| Compound | Symmetry | Theory | Computed band gap [eV] |
|---|---|---|---|
| CrNi2Ir2 | Immm, no. 71 | DFT (r2SCAN) | 0.00 |
| AgCoSe2 | P21/m, no. 11 | hybrid DFT (HSE06) | 0.53 |
| AgCuF5 | Cmcm, no. 63 | hybrid DFT (HSE06) | 1.35 |
| Y4RuTe3 | Cmmm, no. 65 | hybrid DFT (HSE06) | 0.00 |
| Ba2BiNiO6 | Fm-3m, no. 225 | hybrid DFT (HSE06) | 0.00 |
| CsLi2Cl2F | Cmcm, no. 63 | hybrid DFT (HSE06) | 6.80 |
| YBi2 | Pnma, no. 62 | r2SCAN+rVV10 | 0.00 |
| antiperovskite Mg3AsN | Pm-3m, no. 221 | hybrid DFT (HSE06) | 2.31 |
| Cs2HgSBr6 | I4/mmm, no. 139 | hybrid DFT (HSE06) | 2.02 |
| LaMo6Se4S4 | P1, no. 1 | DFT (r2SCAN) | 0.00 |
| CoPd6Cu | Fm-3m | hybrid DFT (HSE06) | 0.00 |
| Cs3(B12H12)I | R-3m, no. 166 | hybrid DFT (HSE06) | 5.69 |